Computed values

1. cubic Ba3Nb4O12 in Im-3m: DFT (r2SCAN) ρ 6.09 g cm⁻³, ΔE vs. competing phases 11 meV atom⁻¹, cohesive energy per atom 6.58 eV per atom, density of states at the Fermi energy 0.20 per eV per atom
2. orthorhombic SrCaMgAs2 in Cmc2_1: r2SCAN+rVV10 ρ 3.82 g cm⁻³, ΔE vs. competing phases -24 meV atom⁻¹, cohesive energy per atom 3.72 eV per atom
3. cubic HgGa2O4 in Fd-3m: DFT (r2SCAN) ρ 8.17 g cm⁻³, ΔE vs. competing phases 48 meV atom⁻¹, cohesive energy per atom 4.06 eV per atom
4. rhombohedral CdGaSbTe in R3m: r2SCAN+rVV10 ρ 5.70 g cm⁻³, ΔE vs. competing phases 42 meV atom⁻¹, cohesive energy per atom 2.72 eV per atom
5. Ag2In2SeS3 in C2: r2SCAN+rVV10 ρ 5.15 g cm⁻³, ΔE vs. competing phases 7 meV atom⁻¹, cohesive energy per atom 3.48 eV per atom
6. BiSbSeBr in R-3m: DFT (r2SCAN) ρ 5.89 g cm⁻³, ΔE vs. competing phases 11 meV atom⁻¹, cohesive energy per atom 2.63 eV per atom
7. monoclinic Ag2CdSiTe2Se2 in C2: r2SCAN+rVV10 ρ 5.73 g cm⁻³, cohesive energy per atom 3.15 eV per atom
8. hexagonal ErMgTl in P-62m: DFT (r2SCAN) ρ 8.92 g cm⁻³, ΔE vs. competing phases -116 meV atom⁻¹, density of states at the Fermi energy 0.11 per eV per atom